At the DFT (r2SCAN) level, a (013)-oriented surface of Y2FeCo2 [No. 71] shows an E_surf of 1.36 J m-2.
At the DFT (r2SCAN) level, a (111)-oriented surface of TiMoAl6 [No. 123] shows a vacuum work function of 4.26 eV.